DFT results

PET-OMat-S (machine-learned potential) run on V2TiO5 (space group Cmcm) finished: lowest zone-centre optic mode frequency (negative when imaginary) = 124.9 cm⁻¹
r2SCAN+D3(BJ) run on ZnBi2O6(11-20) (space group P-31m, No. 162), slab thickness = 10.9 Å finished: E_vac − E_CBM = 7.14 eV
GGA-PBEsol run on Ni8Ge (space group I4/mmm, No. 139) finished: density of states N(E) averaged over approximately E_F ± 0.4 eV = 1.435 states/eV per atom, spin polarization around the Fermi energy = -30.92 %, largest on-site spin moment = 0.348 Bohr magnetons
r²SCAN run on ordered Zr0.25Ti0.75PtSi (space group Pm, No. 6), neutral platinum vacancy (site 3 of 4), 24-atom simulation cell finished: average outward movement of the atoms coordinating the defect site = -0.099 angstrom, max. displacement of host atoms = 0.109 angstrom
GGA-PBEsol run on Zr3Rh2NiGa3 (space group P-62m, No. 189) finished: elastic stiffness coefficient c33 = 203.0 GPa, elastic stiffness coefficient c44 = 89.85 GPa, polycrystalline Poisson's ratio ν (Hill average) = 0.314, longitudinal wave velocity of the polycrystalline aggregate = 5.476 km/s, polycrystalline transverse sound velocity = 2.853 km/s, θ_D from elastic constants = 376.2 K
WC run on CsMo3S3(0001) (space group P63/m, No. 176), slab thickness = 8.8 Å finished: E_vac − E_CBM = 4.08 eV
HISS run on AgZnGaS3(010) (space group Cm, No. 8), slab thickness = 9.5 Å finished: theoretical min. direct gap = 3.413 eV
r2SCAN+SOC run on ordered Ba0.25Ca0.75Al2 (space group P3m1, No. 156), neutral calcium vacancy (next to 12 Al and 4 Ca), 36-atom simulation cell finished: density of states N(E) averaged over approximately E_F ± 0.4 eV = 0.465 states/eV per atom
r²SCAN run on Sc3NiC4 (space group Immm) finished: formation energy per atom = -0.61 eV atom⁻¹
PBEsol+D3(BJ) run on anti-ReO3-type Na3N, phosphorus dopant on a nitrogen site, 1/8 substitution finished: density of states N(E) averaged over approximately E_F ± 0.4 eV = 0.581 states/eV per atom
HSEsol run on ordered MoSSe0.5Te0.5 (space group Cm, No. 8), 2D slab, N = 2 layers (remark: doubtful) finished: ionization potential = 6.08 eV
WC run on NbPd12Al3 (space group P4/mmm, No. 123) finished: density of states N(E) averaged over approximately E_F ± 0.4 eV = 0.564 states/eV per atom
r2SCAN+SOC run on CuGeAsS(11-20) (space group R3m, No. 160), slab thickness = 7.6 Å (remark: doubtful: it includes the strain energy of another functional's geometry) finished: surface energy = 0.61 J/m^2
GGA-PBEsol run on Y6Se2S3 (space group C2/m) finished: density of states N(E) averaged over approximately E_F ± 0.4 eV = 0.589 states/eV per atom
rVV10 run on FeCuO (space group P4/nmm) (remark: not the ground state) finished: formation energy per atom = -0.51 eV atom⁻¹
GGA-PBEsol run on Sc3Al5Ir4Co2Ni2 (space group Pm, No. 6) finished: formation energy per atom = -0.77 eV atom⁻¹